[r2SCAN+SOC] Pt4GeSi (C2/m) (remark: doubtful: it includes the strain energy of another functional's geometry): E_form = -0.55 eV/atom